DFT results

| crystal | symmetry | theory | ħω_p [eV] | RMS Fermi velocity [×10⁵ m/s] | ρ0λ product [×10⁻¹⁶ Ω m²] | lowest plasma frequency ωp [eV] | Drude plasma energy (maximum over directions) [eV] | resistivity–mean free path product along the best axis [×10⁻¹⁶ Ω m²] |
|---|---|---|---|---|---|---|---|---|
| AuNi3Zr8 | C222, orthorhombic | r2SCAN | 2.46 | 2.21 | 19.5 | 2.25 | 2.76 | 15.2 |
| Hf3Pd2CuAl3 | P-62m | r2SCAN | 2.93 | 3.73 | 22.5 | 1.99 | 4.21 | 11.8 |
| MnK2Sb2Se6 | C2/m, monoclinic | r²SCAN+rVV10 | 1.88 | 2.93 | 46.3 | 0.47 | 2.35 | 30.3 |
| GaIrTiSc | P4mm, tetragonal | r2SCAN | 3.47 | 3.30 | 14.6 | 3.32 | 3.54 | 14.3 |